At the WC level, cubic intermetallic YSc3Cu4 (space group Im-3m, no. 229) (remark: doubtful: it includes the strain energy of another functional's geometry) shows an energy relative to the composition-weighted average of YCu and ScCu in their Pm-3m forms of 23.69 meV per atom.